Simulation summary

Na2SrNpTe4 (No. 10) by r2SCAN+rVV10 => sizes of spin moments (with spin-orbit coupling, Np) 3.14 μB